Computed values

| Crystal | Space group | System | Method | Result |
|---|---|---|---|---|
| Cd₃ZnSSe₂Te | #38 | - | PBEsol | shear modulus (Hill average) 16.46 GPa; Young's modulus (Hill average) 44.56 GPa; highest zone-centre vibration of the computed cell 244.1 cm⁻¹; energy of mixing from Cd4SSe2Te and Zn4SSe2Te in the Amm2 structure 40.06 meV/atom; Poisson's ratio (Hill average) 0.353; longitudinal speed of sound in a polycrystal 3.629 km/s |
| RhMg₂ | #15 | - | HISS | computed band gap 0.00 eV |
| AlGaIn₂S₄ | #82 | - | evGW0@r2SCAN | computed band gap 2.56 eV |
| Ru₂VNb | #123 | - | LDA | density of states within about 0.2 eV of the Fermi level 1.529 states/eV per atom; mean Fermi velocity 3.345 10⁵ m/s |
| AgAuRb₂Se₂ | #12 | - | BEEF-vdW | bulk modulus 14 GPa |
| CuV | #51 | in the unit cell of VPt | MS-B86bl | density of states within about 0.2 eV of the Fermi level 1.005 states/eV per atom; mean Fermi velocity 2.759 10⁵ m/s |
| InPtZr | #194 | - | r2SCAN+rVV10 | formation energy -0.87 eV/atom |
| MoV | #227 | - | LDA | bulk modulus 252 GPa |